Within GGA-PBE, monoclinic Si₅GeC₄ (space group Cm) (remark: doubtful: the cell and its end members may not have kept one structure) is found to have an E_mix (ref. Si₃C₂ and Ge₃C₂, both Cm) of 54.79 meV atom⁻¹.